lanthanum- and molybdenum-doped TiO₂ anatase (2 La and 1 Mo in place of titanium in 8 formula units), most stable ordering identified (P1), optimized at zero stress, undistorted anatase axes labeled so that a ≤ b, single-domain state at 0 K and fixed strain | LDA (remark: the same calculation in r2SCAN+rVV10 missed its lab check; the anatase cell is probably only metastable; the anatase cell is partly reconstructed) | isotropic average of the static dielectric tensor 28.9 | static dielectric tensor component εaa 38.2 | static κ along the b axis 31.8 | static dielectric tensor component εcc 16.7
monoclinic Hf₀.₅Zr₀.₅O₂, space group P21/c, with Y on 6.25% and Ta on 6.25% of cation sites, in-plane lattice fixed to the polar phase's (001) plane at 0% biaxial strain, most stable orientation of this phase, one Hf₁₄Zr₁₄Y₂Ta₂O₆₄ special quasirandom structure | PBEsol (remark: not checked against measurements) | ⟨ε^S⟩, static relative permittivity 19.9 | static permittivity normal to the film at fixed strain, with its long axis along the film's normal and its twofold axis in the film's plane 16.4 | average high-frequency dielectric constant ε∞ 5.17 | smallest principal value of εr^S (static) 16.1 | middle eigenvalue of the static dielectric tensor at fixed strain 21.3 | largest principal static dielectric constant at fixed strain 22.2
erbium-doped tetragonal HfO₂ (space group P42/nmc) with Er on 6.25% of its cation sites and compensating vacancies on 1.56% of its O sites, in-plane lattice fixed to the polar phase's (001) plane at -2% biaxial strain, most stable orientation of this phase, one Hf₃₀Er₂O₆₃ special quasirandom structure | r2SCAN (remark: the same calculation in r2SCAN+rVV10 missed its lab check) | ⟨ε^S⟩, static relative permittivity 46.8 | strain-clamped static relative permittivity normal to the film, fourfold axis perpendicular to the film normal 60.6 | smallest principal value of εr^S (static) 19.7 | middle eigenvalue of the static dielectric tensor at fixed strain 45.7 | largest principal static dielectric constant at fixed strain 75.1
polar orthorhombic ZrO₂ whose cation sites are 6.25% La and 6.25% Y, with 3.12% of the O sites vacant to compensate, zero stress, one Zr₂₈La₂Y₂O₆₂ special quasirandom structure (SQS) | r2SCAN (remark: the polar phase is strongly distorted; linear only in small fields) | ⟨ε^S⟩, static relative permittivity 29.7 | static dielectric tensor component ε11 at fixed strain, with 1 along the long axis a 22.9 | εb at fixed strain (static) 28.7 | static k value along the polar c axis at fixed strain 37.4
polar orthorhombic ZrO₂ (space group 29) with cation-site Ba at 3.12% and compensating O vacancies on 1.56% of the O sublattice, (111) epitaxial film, +2% biaxial strain, alloy modeled by one Zr₃₁BaO₆₃ SQS | r2SCAN (remark: not checked against measurements) | ⟨ε^S⟩, static relative permittivity 29.1 | static dielectric constant normal to the film at fixed strain 27.6 | average high-frequency dielectric constant ε∞ 4.98 | static dielectric tensor component ε11 at fixed strain, with 1 along the long axis a 23.5 | εb at fixed strain (static) 31.0 | static k value along the polar c axis at fixed strain 32.8
Sn-substituted HfO₂ (monoclinic, P21/c) with a Sn cation fraction of 6.25%, in-plane lattice fixed to the polar phase's (001) plane at +2% biaxial strain, most stable orientation of this phase, one Hf₃₀Sn₂O₆₄ special quasirandom structure | LDA (remark: not checked against measurements) | ⟨ε^S⟩, static relative permittivity 17.3 | εzz(0) at fixed strain, z along the film normal, long and twofold axes perpendicular to z 19.9 | average high-frequency dielectric constant ε∞ 4.96 | smallest principal value of εr^S (static) 14.5 | middle eigenvalue of the static dielectric tensor at fixed strain 17.5 | largest principal static dielectric constant at fixed strain 19.9
strontium-doped tetragonal ZrO₂ (space group P42/nmc) with Sr on 3.12% of its cation sites and compensating vacancies on 1.56% of its O sites, in-plane lattice fixed to the polar phase's (111) plane at +1% biaxial strain, most stable orientation of this phase, one Zr₃₁SrO₆₃ special quasirandom structure | LDA (remark: the same calculation in r2SCAN+rVV10 missed its lab check) | ⟨ε^S⟩, static relative permittivity 44.5 | clamped out-of-plane static dielectric constant, with the fourfold axis tilted about 55° from the normal 34.5 | smallest principal value of εr^S (static) 22.1 | middle eigenvalue of the static dielectric tensor at fixed strain 44.0 | largest principal static dielectric constant at fixed strain 67.5
lutetium-doped tetragonal ZrO₂ (space group P42/nmc) with Lu on 18.8% of its cation sites and compensating vacancies on 4.69% of its O sites, zero stress, one Zr₂₆Lu₆O₆₁ special quasirandom structure (SQS) | HSE06 (remark: the same calculation in r2SCAN+rVV10 missed its lab check; the tetragonal cell is distorted, and is tetragonal only on average; nearer to cubic than to tetragonal) | ⟨ε^S⟩, static relative permittivity 30.8 | smallest principal value of εr^S (static) 26.8 | middle eigenvalue of the static dielectric tensor at fixed strain 31.3 | largest principal static dielectric constant at fixed strain 34.3
Te-substituted HfO₂ (monoclinic, P21/c) with a Te cation fraction of 3.12%, zero stress, one Hf₃₁TeO₆₄ special quasirandom structure (SQS) | LDA | ⟨ε^S⟩, static relative permittivity 18.2 | smallest principal value of εr^S (static) 15.0 | middle eigenvalue of the static dielectric tensor at fixed strain 19.0 | largest principal static dielectric constant at fixed strain 20.5
TiO₂:Y,Cl (rutile, 1 Y_Ti + 1 Cl_O in 8 f.u.), minimum-energy arrangement among those tried, cell and ions relaxed to zero stress, Cm, a ≤ b along the undistorted rutile axes, single-domain state, fixed cell, 0 K | PBEsol (remark: the same calculation in r2SCAN+rVV10 missed its lab check; the cell is polar, so this may be a frozen ferroelectric's response; undoped rutile TiO2 comes out much too soft) | isotropic average of the static dielectric tensor 76.4 | static dielectric tensor component εaa 97.9 | static κ along the b axis 87.2 | static dielectric tensor component εcc 44.2
polar orthorhombic (Pca21) ZrO₂ with Ge on 6.25% of the cation sites, (001) epitaxial film, -1% biaxial strain, alloy modeled by one Zr₃₀Ge₂O₆₄ SQS | LDA (remark: not checked against measurements) | ⟨ε^S⟩, static relative permittivity 24.9 | static dielectric constant normal to the film at fixed strain 28.7 | average high-frequency dielectric constant ε∞ 5.45 | static dielectric tensor component ε11 at fixed strain, with 1 along the long axis a 19.9 | εb at fixed strain (static) 26.0 | static k value along the polar c axis at fixed strain 28.7
t-phase (P42/nmc) ZrO₂ with Y and Ga dopants on 3.12% and 3.12% of the cation sites and compensating vacancies on 1.56% of the O sublattice, zero stress, one Zr₃₀YGaO₆₃ special quasirandom structure (SQS) | r2SCAN+rVV10 (remark: this method missed its lab check) | ⟨ε^S⟩, static relative permittivity 40.4 | smallest principal value of εr^S (static) 19.8 | middle eigenvalue of the static dielectric tensor at fixed strain 49.1 | largest principal static dielectric constant at fixed strain 52.2
polar orthorhombic Hf₀.₅Zr₀.₅O₂ (space group 29) with cation-site Bi at 12.5% and compensating O vacancies on 3.12% of the O sublattice, zero stress, one Hf₁₄Zr₁₄Bi₄O₆₂ special quasirandom structure (SQS) | LDA | ⟨ε^S⟩, static relative permittivity 25.7 | static dielectric tensor component ε11 at fixed strain, with 1 along the long axis a 22.5 | εb at fixed strain (static) 26.6 | static k value along the polar c axis at fixed strain 28.0
Ca-doped monoclinic HfO₂ (P21/c) with Ca on 6.25% of cation sites and charge-compensating vacancies on 3.12% of O sites, in-plane lattice fixed to the polar phase's (111) plane at +2% biaxial strain, most stable orientation of this phase, one Hf₃₀Ca₂O₆₂ special quasirandom structure | r2SCAN (remark: not checked against measurements) | ⟨ε^S⟩, static relative permittivity 18.1 | clamped out-of-plane static dielectric constant, long axis tilted ~55° and 2-fold axis ~55° from the film normal, the normal lying within the obtuse angle 18.5 | average high-frequency dielectric constant ε∞ 4.54 | smallest principal value of εr^S (static) 15.2 | middle eigenvalue of the static dielectric tensor at fixed strain 18.8 | largest principal static dielectric constant at fixed strain 20.3
cation–anion codoped Pca2₁ ZrO₂ (Sc on 3.12% of cation sites, F on 1.56% of anion sites), zero stress, one Zr₃₁ScO₆₃F special quasirandom structure (SQS) | LDA | ⟨ε^S⟩, static relative permittivity 24.1 | static dielectric tensor component ε11 at fixed strain, with 1 along the long axis a 21.0 | εb at fixed strain (static) 26.2 | static k value along the polar c axis at fixed strain 25.3
polar orthorhombic Hf₀.₅Zr₀.₅O₂ (space group Pca2_1) with 12.5% of the cations replaced by Sc and 12.5% by Ta, zero stress, one Hf₁₂Zr₁₂Sc₄Ta₄O₆₄ special quasirandom structure (SQS) | r2SCAN | ⟨ε^S⟩, static relative permittivity 24.5 | static dielectric tensor component ε11 at fixed strain, with 1 along the long axis a 21.3 | εb at fixed strain (static) 26.7 | static k value along the polar c axis at fixed strain 25.5
polar orthorhombic (Pca21) HfO₂ with C on 6.25% of the cation sites, zero stress, one Hf₃₀C₂O₆₄ special quasirandom structure (SQS) | LDA | ⟨ε^S⟩, static relative permittivity 19.9 | static dielectric tensor component ε11 at fixed strain, with 1 along the long axis a 18.2 | εb at fixed strain (static) 20.5 | static k value along the polar c axis at fixed strain 21.0
polar orthorhombic HfO₂ (space group 29) with cation-site Sr at 3.12% and compensating O vacancies on 1.56% of the O sublattice, (001) epitaxial film, +2% biaxial strain, alloy modeled by one Hf₃₁SrO₆₃ SQS | PBEsol (remark: not checked against measurements) | ⟨ε^S⟩, static relative permittivity 25.2 | static dielectric constant normal to the film at fixed strain 25.6 | average high-frequency dielectric constant ε∞ 5.06 | static dielectric tensor component ε11 at fixed strain, with 1 along the long axis a 21.8 | εb at fixed strain (static) 28.2 | static k value along the polar c axis at fixed strain 25.6
Sn-doped tetragonal HfO₂ (P42/nmc) with 12.5% of the cation sites substituted, zero stress, one Hf₂₈Sn₄O₆₄ special quasirandom structure (SQS) | r2SCAN+rVV10 (remark: this method missed its lab check; the tetragonal cell is distorted, and is tetragonal only on average) | ⟨ε^S⟩, static relative permittivity 40.8 | smallest principal value of εr^S (static) 17.1 | middle eigenvalue of the static dielectric tensor at fixed strain 45.0 | largest principal static dielectric constant at fixed strain 60.4
Er-doped monoclinic HfO₂ (P21/c) with Er on 12.5% of cation sites and charge-compensating vacancies on 3.12% of O sites, zero stress, one Hf₂₈Er₄O₆₂ special quasirandom structure (SQS) | LDA | ⟨ε^S⟩, static relative permittivity 17.1 | smallest principal value of εr^S (static) 14.8 | middle eigenvalue of the static dielectric tensor at fixed strain 17.4 | largest principal static dielectric constant at fixed strain 19.1
monoclinic (P21/c) Hf0.5Zr0.5O2, clamped to the polar phase's (001) plane at +2% biaxial strain, in its own lowest orientation, one quasi-random Hf16Zr16O64 cell | r2SCAN+rVV10 (remark: not checked against measurements) | ⟨ε^S⟩, static relative permittivity 18.4 | εzz(0) at fixed strain, z along the film normal, long and twofold axes perpendicular to z 20.9 | average high-frequency dielectric constant ε∞ 4.71 | smallest principal value of εr^S (static) 15.4 | middle eigenvalue of the static dielectric tensor at fixed strain 18.7 | largest principal static dielectric constant at fixed strain 21.0
noncentrosymmetric orthorhombic Pca2₁ polymorph of HfO₂, relaxed lattice, no epitaxial constraint | r2SCAN | ⟨ε^S⟩, static relative permittivity 21.6 | static dielectric tensor component ε11 at fixed strain, with 1 along the long axis a 19.2 | εb at fixed strain (static) 23.7 | static k value along the polar c axis at fixed strain 22.0
polar orthorhombic (Pca21) HfO2 with Ca on 3.12% of the cation sites and compensating vacancies on 1.56% of the O sites, (111) film at -2% biaxial strain, one quasi-random Hf31CaO63 cell | r2SCAN+rVV10 (remark: not checked against measurements) | ⟨ε^S⟩, static relative permittivity 20.0 | static dielectric constant normal to the film at fixed strain 21.7 | average high-frequency dielectric constant ε∞ 4.68 | static dielectric tensor component ε11 at fixed strain, with 1 along the long axis a 17.8 | εb at fixed strain (static) 20.9 | static k value along the polar c axis at fixed strain 21.4
monoclinic HfO₂, space group P21/c, with Al on 3.12% and Nb on 3.12% of cation sites, zero stress, one Hf₃₀AlNbO₆₄ special quasirandom structure (SQS) | r2SCAN+rVV10 | ⟨ε^S⟩, static relative permittivity 17.8 | smallest principal value of εr^S (static) 14.6 | middle eigenvalue of the static dielectric tensor at fixed strain 18.6 | largest principal static dielectric constant at fixed strain 20.3
scandium-doped tetragonal HfO₂ (space group P42/nmc) with Sc on 6.25% of its cation sites and compensating vacancies on 1.56% of its O sites, in-plane lattice fixed to the polar phase's (111) plane at +1% biaxial strain, most stable orientation of this phase, one Hf₃₀Sc₂O₆₃ special quasirandom structure | r2SCAN (remark: the same calculation in r2SCAN+rVV10 missed its lab check; the tetragonal cell is distorted, and is tetragonal only on average) | ⟨ε^S⟩, static relative permittivity 30.3 | clamped out-of-plane static dielectric constant, with the fourfold axis tilted about 55° from the normal 32.0 | smallest principal value of εr^S (static) 20.1 | middle eigenvalue of the static dielectric tensor at fixed strain 34.0 | largest principal static dielectric constant at fixed strain 36.9
Ge-doped tetragonal ZrO₂ (P42/nmc) with 6.25% of the cation sites substituted, zero stress, one Zr₃₀Ge₂O₆₄ special quasirandom structure (SQS) | PBEsol (remark: the same calculation in r2SCAN+rVV10 missed its lab check) | ⟨ε^S⟩, static relative permittivity 41.4 | smallest principal value of εr^S (static) 21.1 | middle eigenvalue of the static dielectric tensor at fixed strain 50.3 | largest principal static dielectric constant at fixed strain 52.7
monoclinic Hf₀.₂₅Zr₀.₇₅O₂ (P21/c) missing 1.56% of its O atoms, with the resulting vacancies uncompensated, zero stress, one Zr₂₄Hf₈O₆₃ special quasirandom structure (SQS) | PBEsol (remark: not checked against measurements) | ⟨ε^S⟩, static relative permittivity 20.0 | average high-frequency dielectric constant ε∞ 5.43 | smallest principal value of εr^S (static) 16.3 | middle eigenvalue of the static dielectric tensor at fixed strain 20.8 | largest principal static dielectric constant at fixed strain 23.0
tetragonal P42/nmc phase of ZrO₂ with 6.25% of its cations replaced by Sr, one adjacent cation plane after another along the c axis of the polar phase, and 3.12% of its O atoms removed for charge neutrality, Zr₃₀Sr₂O₆₂ periodic cell, no epitaxial constraint, relaxed lattice | HSE06 (remark: the same calculation in r2SCAN+rVV10 missed its lab check; the tetragonal cell is distorted, and is tetragonal only on average) | ⟨ε^S⟩, static relative permittivity 31.9 | smallest principal value of εr^S (static) 27.8 | middle eigenvalue of the static dielectric tensor at fixed strain 32.0 | largest principal static dielectric constant at fixed strain 35.8
polar orthorhombic HfO₂ (space group 29) with cation-site Er at 6.25% and compensating O vacancies on 1.56% of the O sublattice, zero stress, one Hf₃₀Er₂O₆₃ special quasirandom structure (SQS) | HSE06 | ⟨ε^S⟩, static relative permittivity 20.9 | static dielectric tensor component ε11 at fixed strain, with 1 along the long axis a 18.4 | εb at fixed strain (static) 22.1 | static k value along the polar c axis at fixed strain 22.1
monoclinic ZrO₂ (P21/c) missing 3.12% of its O atoms, with the resulting vacancies uncompensated, epitaxially constrained to the polar phase's +2% biaxially strained (111) plane, in its own most stable orientation, Zr₃₂O₆₂ cell | r2SCAN+rVV10 (remark: not checked against measurements) | ⟨ε^S⟩, static relative permittivity 21.6 | clamped out-of-plane static dielectric constant, long axis tilted ~55° and 2-fold axis ~55° from the film normal, the normal lying within the obtuse angle 22.1 | average high-frequency dielectric constant ε∞ 5.63 | smallest principal value of εr^S (static) 18.5 | middle eigenvalue of the static dielectric tensor at fixed strain 23.0 | largest principal static dielectric constant at fixed strain 23.3
polar orthorhombic ZrO₂ (space group 29) with cation-site La at 6.25% and compensating O vacancies on 1.56% of the O sublattice, (001) epitaxial film, -2% biaxial strain, alloy modeled by one Zr₃₀La₂O₆₃ SQS | LDA (remark: not checked against measurements) | ⟨ε^S⟩, static relative permittivity 25.4 | static dielectric constant normal to the film at fixed strain 29.9 | average high-frequency dielectric constant ε∞ 5.47 | static dielectric tensor component ε11 at fixed strain, with 1 along the long axis a 20.8 | εb at fixed strain (static) 25.5 | static k value along the polar c axis at fixed strain 29.9
polar orthorhombic (Pca21) Hf₀.₅Zr₀.₅O₂ with Si on 6.25% of the cation sites, (111) epitaxial film, -2% biaxial strain, alloy modeled by one Hf₁₅Zr₁₅Si₂O₆₄ SQS | r2SCAN (remark: not checked against measurements; linear only in small fields) | ⟨ε^S⟩, static relative permittivity 29.4 | static dielectric constant normal to the film at fixed strain 33.3 | static dielectric tensor component ε11 at fixed strain, with 1 along the long axis a 19.4 | εb at fixed strain (static) 29.8 | static k value along the polar c axis at fixed strain 38.9